First-principles data

| Compound | System | Theory | Remark | O 1s binding energy shift in the initial-state approximation, relative to the O mean in the pristine film [eV] | Initial-state ΔBE(O 1s) vs. the same atom without the defect [eV] |
|---|---|---|---|---|---|
| amorphous InGaZnO4 | O atom (bonded to 1 In, 2 Ga and 1 Zn; 2.47 Å from the defect) at an O vacancy holding one H (charge -1; as H on metal; the missing O was bonded to 1 In, 1 Ga and 1 Zn; nearest metals In at 1.5 Å, Ga at 1.6 Å, Ga at 2.6 Å, Ga at 3.5 Å and Ga at 3.6 Å) | r²SCAN | not checked against measurements; a learned potential made the glass; the structure isn't a minimum in HSE06; metals trap two of the electrons, and in HSE06 such forms are almost never as stable as charge +1; without the cell's charged background, about 0.2 eV higher per unit of positive charge; with the core hole its sign may differ | -0.17 | 0.04 |
| amorphous In-Ga-Zn oxide (In:Ga:Zn = 1:2:1) | O atom (bonded to 3 In and 1 Ga; to 2 In and 1 Ga without the defect; 2.94 Å from the defect) at an O vacancy holding one H (charge +1; as H on metal; the missing O was bonded to 1 In and 2 Ga; nearest metals Ga at 1.8 Å, In at 1.9 Å, Ga at 2.2 Å, Ga at 3.6 Å and Ga at 3.7 Å) | r²SCAN | not checked against measurements; a learned potential made the glass; includes a lasting rearrangement of the glass; without the cell's charged background, about 0.2 eV higher per unit of positive charge; with the core hole its sign may differ | -0.16 | -0.03 |
| amorphous In-Ga-O with In:Ga = 1:2 | O atom (bonded to 1 In and 2 Ga; 3.87 Å from the defect) at an O vacancy (charge +2; the missing O was bonded to 4 Ga; nearest metals Ga at 2.1 Å, Ga at 2.1 Å, Ga at 2.1 Å, Ga at 2.2 Å and Ga at 3.3 Å) | r²SCAN | not checked against measurements; a learned potential made the glass; without the cell's charged background, about 0.2 eV higher per unit of positive charge; with the core hole its sign may differ | 0.57 | 0.73 |
| amorphous InGaZnO_x (In/Ga/Zn molar ratio 2/1/1) | O atom (bonded to 2 In and 2 Ga; 3.06 Å from the defect) at interstitial H (charge +1; as a hydroxyl; nearest metals In at 2.5 Å, Ga at 2.7 Å, In at 2.7 Å, In at 2.8 Å and In at 3.1 Å) | r²SCAN | not checked against measurements; a learned potential made the glass; without the cell's charged background, about 0.2 eV higher per unit of positive charge; with the core hole its sign may differ | 0.38 | 0.09 |
| Ga2O3 in the amorphous phase | O atom (bonded to 3 Ga; 3.95 Å from the defect) at interstitial H (charge -1; as H on metal; nearest metals Ga at 1.6 Å, Ga at 2.5 Å, Ga at 2.6 Å, Ga at 2.8 Å and Ga at 3.7 Å) | r²SCAN | not checked against measurements; a learned potential made the glass; usually not the lowest form at this charge; includes a lasting rearrangement of the glass; without the cell's charged background, about 0.2 eV higher per unit of positive charge; with the core hole its sign may differ | 0.45 | 0.07 |
| amorphous In-Zn-O with In:Zn = 1:1 | O atom (bonded to 3 In; 2.98 Å from the defect) at an O vacancy holding one H (charge -1; as H on metal; the missing O was bonded to 4 In; nearest metals In at 1.9 Å, In at 2.1 Å, In at 2.3 Å, In at 2.6 Å and Zn at 3.1 Å) | r²SCAN | not checked against measurements; a learned potential made the glass; it may ionize in a larger cell; metals trap two of the electrons, and in HSE06 such forms are almost never as stable as charge +1; without the cell's charged background, about 0.2 eV higher per unit of positive charge; with the core hole its sign may differ | -0.46 | -0.21 |
| amorphous InGaZnO_x (In/Ga/Zn molar ratio 5/1/3) | O atom (bonded to 2 In and 2 Zn; 2.39 Å from the defect) at interstitial H (charge -1; as H on metal; nearest metals In at 1.8 Å, In at 2.1 Å, Zn at 2.3 Å, In at 3.2 Å and In at 3.3 Å) | r²SCAN | not checked against measurements; a learned potential made the glass; usually not the lowest form at this charge; includes a lasting rearrangement of the glass; without the cell's charged background, about 0.2 eV higher per unit of positive charge; with the core hole its sign may differ | 0.06 | -0.06 |